Calculated properties

Calculations on Hg4SSeTe2 in Amm2 with GGA-PBEsol yield a volume per atom of 30.8 Å³/atom.

With r²SCAN, we obtain for layered perovskite rubidium lanthanum tantalate (+3% biaxial (110) strain at constant perpendicular cell length) an energy relative to the unstrained structure of 14.55 meV/atom and an avg. in-plane stress (+ = tension) of 4.965 GPa.

Calculations on MnFe2PdNi8 in Pmmm with GGA-PBE yield a calculated electronic band gap of 0.00 eV.

With GGA-PBE, we obtain for ordered Cd$_{0.5}$Hg$_{0.5}$Te in P$\bar{6}$m2, No. 187 (relaxed from orthorhombic Amm2) a volume per atom of 36.1 Å³/atom.

With PET-OMat-S (machine-learned potential), we obtain for ordered In$_{0.4}$Ga$_{0.6}$P in R3m, No. 160 (-0.75% (0001) biaxial strain) an energy relative to the unstrained structure of 1.173 meV/atom and an avg. in-plane stress (+ = tension) of -1.110 GPa.

With r²SCAN, we obtain for a sheet of VMoSe2Te2 (remark: doubtful: it includes the strain energy of another functional's geometry) a heat of formation of -0.48 eV atom⁻¹.

With EAM (force field), we obtain for AgNi in P$\bar{6}$m2, No. 187 a volume per atom of 14.5 Å³/atom.

Calculations on GeS$_{4}$Sb$_{2}$ in I$\bar{4}$m2, No. 119 with r²SCAN yield a heat of formation of -0.14 eV atom⁻¹.

Calculations on a sheet of WTe2 with GGA-PBE (remark: without LO-TO splitting) yield a top zone-centre optical mode of 233 1/cm.

With BLYP, we obtain for cristobalite-type boron phosphate in I$\bar{4}$, No. 82 an elastic stiffness coefficient c$_{33}$ of 160.1 GPa, an elastic stiffness coefficient c$_{44}$ of 63.97 GPa, a polycrystalline Poisson's ratio ν (Hill average) of 0.115, a polycrystalline longitudinal sound velocity of 7.374 km s⁻¹, a speed of sound (shear waves, polycrystal) of 4.865 km s⁻¹ and a Debye temperature from elastic constants of 705.9 K.

With GGA-PBEsol, we obtain for yavapaiite-type BaMoO$_{8}$P$_{2}$ (uniaxial [001] strain of +1%) a calculated electronic band gap of 0.00 eV.

Calculations on InN$_{2}$Y in P4/nmm, No. 129 (keeping the ScInN$_{2}$ lattice) with GGA-PBE yield an average nearest-neighbor distance ⟨d$_{NN}$⟩ of 2.266 Å and a mean distance d$_{avg}$ of the 6 nearest atoms from the Y site of 2.319 Å.

With GGA-PBEsol, we obtain for BGaP$_{2}$ in P3m1, No. 156 a volume per atom of 15.6 Å³/atom.

With PBE+U, we obtain for F$_{11}$Hf$_{2}$LiNi in C2/m, No. 12 a heat of formation of -3.71 eV atom⁻¹.

With GGA-PBEsol, we obtain for alpha-quartz silica a heat of formation of -2.74 eV atom⁻¹. Experiment gives it a formation enthalpy of -910.7 kJ/mol (alpha quartz, single crystal, 298.15 K).

With r2SCAN+D3(BJ), we obtain for Mg2ZnN2 in I4/mmm a volume per atom of 11.6 Å³/atom.

With GGA-PBEsol, we obtain for RuVO4 in P21/c (-2% biaxial strain in the (001) plane) a unit-cell edge length a of 4.689 Å, a unit-cell parameter b of 4.673 Å, a lattice constant c of 4.869 Å, a mass density of 6.724 g cm⁻³, an average nearest-neighbor distance ⟨d$_{NN}$⟩ of 1.912 Å and a shortest Ru–X distance (X in the first shell) of 1.948 Å.

With GGA-PBE, we obtain for Mg$_{5}$O$_{6}$Zn in C2/m, No. 12 (-1% (001) biaxial strain) a distance from oxygen to the furthest atom in its first coordination sphere of 2.170 Å and an ε$_{⊥}$ (normal to the (001) plane) of 0.642 %.

Calculations on AsBInSb in Pmm2, No. 25 with PET-OMat-S (machine-learned potential) (remark: doubtful: it relaxed to a cell whose proportions differ from the given one's by over 8%) yield a volume per atom of 23.3 Å³/atom.

With GGA-PBEsol, we obtain for Hf$_{3}$InN$_{4}$ in Pm$\bar{3}$m, No. 221 a volume per atom of 11.8 Å³/atom.

With GGA-PBEsol, we obtain for monoclinic ordered GeS0.25Se0.25Te0.5 in Pm, monoclinic a volume per atom of 23.8 Å³/atom.

Calculations on Be3ZnTe4 in R3m with GGA-PBEsol yield a mass density of 5.314 g cm⁻³, an average nearest-neighbor distance ⟨d$_{NN}$⟩ of 2.450 Å, a unit-cell edge length a of 4.049 Å, a lattice constant c of 39.80 Å and a mean distance d$_{avg}$ of the 4 nearest atoms from the Te site of 2.484 Å.

With GGA-PBEsol, we obtain for ordered GeS$_{0.5}$Se$_{0.5}$ in P2$_{1}$/m, No. 11 a hole effective mass (harmonic mean over directions) of 0.465 m_e.

With GGA-PBE, we obtain for lutetium niobate (LuNbO$_{4}$) in P2$_{1}$, No. 4 (remark: doubtful) a hole effective mass (harmonic mean over directions) of 1.982 m_e.

Calculations on Cs2Tl2BrCl5 in I4mm (-3.6% uniaxial strain along [100]) with HSE06@PBE yield a calculated electronic band gap of 1.20 eV.

Calculations on Mn6Cu2CO in P4/mmm with GGA-PBE yield a total magnetic moment per atom of 1.84 Bohr magnetons per atom.

Calculations on Au$_{2}$PdSn in Fm$\bar{3}$m, No. 225 with MS2 yield a density of states within about 0.2 eV of the Fermi energy of 0.408 states/eV per atom and an average v$_{F}$ of 8.636 10⁵ m/s.

With GGA-PBE, we obtain for Li$_{2}$NPbSb in P4/mmm, No. 123 (remark: without LO-TO splitting) a top zone-centre optical mode of 347 1/cm.

With HSEsol, we obtain for GeO$_{8}$SnTi$_{2}$ in P3, No. 143 (at a pressure of 6 GPa) a calculated electronic band gap of 5.37 eV.

Calculations on Ga$_{2}$N$_{7}$Sc$_{3}$Y$_{2}$ in Imm2, No. 44 with GGA-PBE yield a hole effective mass (harmonic mean over directions) of 0.427 m_e.

Calculations on stibnite (antimony sulfide) (keeping the Sb$_{2}$Se$_{3}$ lattice) with HSE06@PBE yield a calculated electronic band gap of 1.85 eV. Experiment gives unstrained Sb2S3 (antimonite, Pnma) a band gap of 1.7 eV.

With r2SCAN+D3(BJ), we obtain for InGa3Se4 in Cm (+0.8% biaxial strain in the (100) plane) a volume per atom of 26.0 Å³/atom.